Calculated properties

Crystal	Symmetry	Method	Average volume per atom [Å³ per atom]
rhombohedral MgGe3Br8	#166	r2SCAN+rVV10	28.7
monoclinic Na2In2Te3S	#5	r2SCAN+rVV10	33.8
orthorhombic Y3Pt2Ag intermetallic	#65	r²SCAN	21.9
orthorhombic Ca3Zn4Ga4 intermetallic	#71	r²SCAN	20.4
Sr4PtIn	C2/c	r²SCAN	37.2
monoclinic BaY3Ir intermetallic	#11	r²SCAN	33.1
monoclinic ScZrFeSi2 (scandium zirconium iron silicide)	#12	r²SCAN	16.4
MnAu6Ga2	C2/c	r²SCAN	17.6
tetragonal Pb2MnReO6 (lead manganese rhenium oxide)	#107	r2SCAN+U	13.9
tetragonal Sr2NpO2N2	#139	r²SCAN	16.2
orthorhombic SrPd5Bi2 intermetallic	#71	r²SCAN	21.4
Rb2Tl2CdF6	C2/m	r²SCAN	22.0
hexagonal U2Co3Ge (uranium cobalt germanide)	#194	r²SCAN	14.6
NaLi3Nb4O12	Im-3	r²SCAN	10.8
monoclinic Sr3Zn4Ga2 intermetallic	#12	r²SCAN	24.9
C17H16Br2N2	P-1	r2SCAN+rVV10	9.9